DFT results

AuIn4Pd (101) surface in P4/mmm, 7.4-Å-thick slab by HISS -> work function 4.2 eV
Ag3NaSe4Zr in P-43m by MACE-MPA-0 (machine-learned potential) -> longitudinal speed of sound in a polycrystal 2.947 km/s, transverse speed of sound in a polycrystal 1.380 km/s, elastic Debye temperature 151.2 K
Au8Pd, slab model of the (110) surface, ~12 Å thick ({100} of the parent cubic lattice), outermost Au replaced by Pt by HSE06 -> work function 5.9 eV
Al4C5Zr2 in R-3m, Zr-site Ag, 1 out of 6 by MS-PBEl (remark: doubtful: it includes the strain energy of another functional's geometry) -> substitution energy 6.7 eV
Fe3Al in P63/mmc, (10-11) surface, 9.0 Å film by HSE06 -> density of states within about 0.2 eV of the Fermi level 0.326 states/eV per atom, spin polarisation near the Fermi level 3.50 %, largest spin moment on one atom 3.097 μB
CoSn4 in I41/acd, (110) surface, 4.3 Å film by HSE06 (remark: doubtful: it includes the strain energy of another functional's geometry) -> surface energy 0.7 J/m²
CoFe6MnNi2Pd2 in Pm by GGA-PBEsol (remark: doubtful) -> density of states within about 0.4 eV of the Fermi level 0.986 states/eV per atom, spin polarisation near the Fermi level -21.64 %, largest spin moment on one atom 2.675 μB
Cs2AlH4F in P4/mmm by r²SCAN -> hole mass (harmonic mean over directions) 1.017 m_e, shear modulus (Hill average) 14.44 GPa, Young's modulus (Hill average) 35.54 GPa, elastic constant C11 41.98 GPa, elastic constant C12 0.89 GPa, elastic constant C13 14.34 GPa
ordered In0.75Ga0.25As0.25Sb0.75 in Cm by GGA-PBEsol -> lattice constant a 7.724 Å, lattice constant b 4.470 Å, lattice constant c 14.84 Å, density 5.627 g/cm³, mean distance to the nearest neighbour 2.689 Å, mean distance from Ga to its 4 nearest neighbours 2.690 Å
CrISe in P21/m by DD-r²SCANH -> theoretical widest gap near the Fermi level 1.393 eV, theoretical gap between filled and empty levels 1.393 eV, largest spin moment on one atom 3.288 μB
Y2Ta2C3 in C2/m by r²SCAN -> lattice constant a 11.73 Å, lattice constant b 3.388 Å, lattice constant c 5.785 Å, density 8.783 g/cm³, mean distance to the nearest neighbour 2.244 Å, β of the conventional cell 108.7 °
Lu5Sn3O in Fmmm by GGA-PBEsol -> density of states within about 0.4 eV of the Fermi level 0.582 states/eV per atom